Computed values

Al substituting for Si (site 2 of 3) in SrSi6 in Cmcm (1 in 36) was studied in r2SCAN+rVV10, where its substitution energy equals -0.25 eV.
Within hybrid DFT (HSE06), the point defect S_Se in AlAgSe₂O₈ in C2/m, no. 12 (1 of 8 replaced) (remark: doubtful: it includes the strain energy of another functional's geometry) is found to have a substitution energy of -3.57 eV.
Within DFT (PBEsol), the point defect Co_Rh in RhSr₃N₃ in P6₃/m, no. 176 (1 of 4 replaced) is found to have a substitution energy of -0.50 eV.
Within DFT (LDA), Ga substituting for Al (site 6 of 6) in Al6N2P3As in Cm (1 in 18) (remark: doubtful: it includes the strain energy of another functional's geometry) is found to have a substitution energy of 0.76 eV.
Within r2SCAN+D3(BJ)-ATM, the point defect Ba_Ca in WCaO₄ in C2/c, no. 15 (1 of 4 replaced) is found to have a substitution energy of 0.71 eV.
Within SCAN, the point defect Bi_Te in BeTe in P4₂/mnm, no. 136 (1 of 16 replaced) (remark: doubtful: it includes the strain energy of another functional's geometry) is found to have a substitution energy of 2.45 eV.
Cl substituting for S (site 1 of 3) in a sheet of TaWS3Se (1 in 18) was studied in MACE-MPA-0 (machine-learned potential), where its substitution energy equals 0.15 eV.
The point defect Sn_Ga in GaTi₂ in I4/mmm, no. 139 (1 of 9 replaced) was studied in DFT (LDA) (remark: doubtful: it includes the strain energy of another functional's geometry), where its substitution energy equals 0.27 eV.
Within MS-B86bl, the point defect Au_Zn in Zn₂IrMg₂ in C2/c, no. 15 (1 of 12 replaced) (remark: doubtful: it includes the strain energy of another functional's geometry) is found to have a substitution energy of -0.41 eV.
The point defect Se_P (site 1 of 6) in Ga₇P₆As in Cm, no. 8 (1 of 12 replaced) was studied in DFT (PBEsol) (remark: doubtful: it relaxed to a cell whose proportions differ from the given one's by over 8%), where its substitution energy equals 0.67 eV.
Within DFT (PBEsol), the point defect B_Ge (site 2 of 4) in SnGe₅ in C222₁, no. 20 (1 of 20 replaced) (remark: doubtful: it relaxed to a cell whose proportions differ from the given one's by over 8%) is found to have a substitution energy of 0.89 eV.
Within hybrid DFT (HSE06), the point defect Ca_Mg in SnMgSb₂ in I-42d, no. 122 (1 of 10 replaced) is found to have a substitution energy of -0.36 eV.
Within PET-OMat-S (machine-learned potential), the point defect I_S in CuAg₂SbS₄ in I-42m, no. 121 (1 of 16 replaced) is found to have a substitution energy of 0.05 eV.
The point defect Pb_Ag in SnAg₂MgS₄ in P-42m, no. 111 (1 of 8 replaced) was studied in SevenNet-l3i5+D3(BJ) (machine-learned potential), where its substitution energy equals -0.03 eV.
The point defect Ge_P in Zn₃PBrI₂ in Pm, no. 6 (1 of 4 replaced) was studied in DFT (LDA) (remark: doubtful), where its substitution energy equals 2.11 eV.
Within DFT (LDA), the point defect C_N in Sn₂Ca₄N in I4₁/amd, no. 141 (1 of 4 replaced) is found to have a substitution energy of 3.99 eV.
Within r2SCAN+D3(BJ)-ATM, the point defect Ca_Mg in MgO₂ in Pa-3, no. 205 (1 of 16 replaced) is found to have a substitution energy of -0.22 eV.
Ga substituting for Zn in Cu2ZnSiSe4 in I-42m (1 in 4) was studied in MACE-MPA-0 (machine-learned potential), where its substitution energy equals 0.53 eV.
The point defect Rh_Ag in chalcopyrite InAgS₂ (1 of 8 replaced) was studied in hybrid DFT (HSE06) (remark: doubtful: it includes the strain energy of another functional's geometry), where its substitution energy equals 1.30 eV.
The point defect Si_As in Ga₄P₂AsSb in Pm, no. 6 (1 of 4 replaced) was studied in DFT (PBEsol) (remark: doubtful), where its substitution energy equals 0.91 eV.
The point defect Cs_K in TaHfK₂O₆ in Fm-3m, no. 225 (1 of 8 replaced) was studied in DFT (PBEsol), where its substitution energy equals 0.97 eV.
Within MACE-MPA-0 (machine-learned potential), Hg substituting for Na (site 2 of 2) in Na2CaSnBr6 in R3 (1 in 6) is found to have a substitution energy of 3.12 eV.
The point defect Zn_Cu in GaCu₂Ti in Fm-3m, no. 225 (1 of 16 replaced) was studied in DFT (PBEsol), where its substitution energy equals 0.47 eV.
The point defect Zn_Ir in L10 IrV in P4/mmm, no. 123 (1 of 16 replaced) was studied in hybrid DFT (HSE06) (remark: doubtful: the cells may differ in a second way, such as a distortion that only some of them made, so their differences needn't come from the stated change), where its substitution energy equals 0.28 eV.